Task: estimate the PBEsol+D3 result for a sheet of SnSSe [P2/m] (5-layer stack).
Answer: ionization energy 5.97 eV

Task: estimate the PBE+D3(BJ) result for the (10-10) facet of wurtzite aluminum arsenide (thickness t = 7.0 Å).
Answer: ionization energy 5.39 eV
In the lab, AlAs (F-43m) shows an ionisation energy of 6 eV.

Q: What does WC give for the (1 1 0) facet of zinc-blende boron phosphide (thickness t = 9.6 Å)?
A: The ionization energy is 5.41 eV.

Task: estimate the PBEsol+D3 result for the (0 1 0) facet of gallium(III) telluride [Cc] (thickness t = 19.3 Å).
Answer: ionization energy 4.93 eV